When CaSeO₃ in P2₁/c is calculated with HSE06, the calculated band gap is 5.82 eV.
When Zr₂La₂O₇ in Fd3̄m is calculated with r2SCANh, the calculated band gap is 5.45 eV.
We ran HSE06 on PtCd₂O₄ in Pbam and found that its calculated band gap is 2.05 eV.
We ran GW (G0W0 from r2SCAN) on brownmillerite In₂Sr₂O₅ in Ima2 and found that its calculated band gap is 2.83 eV.